First-principles data

crystal & space group & case & functional & theoretical band gap [eV] & experimental value \\
\hline
cubic tungstia & - & -3% uniaxial strain along [110] & B3LYP & 1.98 & unstrained WO3 (monoclinic): band gap 2.6 eV (approximate value) \\
lanthanum oxide fluoride & F4̄3m & - & DFT (PBE) & 4.82 & - \\